Simulation summary

* orthorhombic magnesium metastannate (space group Cmcm): WC electron effective mass m* 0.24 m_0
* monoclinic C7H4F2Se (space group P21/m): rVV10 (remark: doubtful) electron effective mass m* 1.51 m_0
* tetragonal rubidium magnesium arsenide RbMgAs (space group P4/nmm): PBEsol electron effective mass m* 0.13 m_0
* rhombohedral BiFeO3 (space group R3c), +2% biaxial strain in the (11-20) plane: PBEsol (remark: doubtful) electron effective mass m* 6.08 m_0